Computed values

Formula; Case; Functional; Remark; log₁₀ of the uptake-rate ratio of TiN(100) to SiO₂ at 250 °C
bare TiN(100) versus amorphous SiO2 with 4.1 OH per nm²; "initial uptake of MoCl5 after the inhibitor trimethoxy(phenyl)silane (100 Pa; a full layer wherever it stays), precursor at 10 Pa"; transition-state theory on optB88-vdW//r2SCAN+rVV10 (no better than guessing on published processes); "r2SCAN+rVV10 missed its lab check on sticking probabilities; first steps on ideal surfaces, not a film's selectivity; one patch of a glass that a learned potential made; the slab has a lower form; this approach missed its lab check on selectivity"; 5.6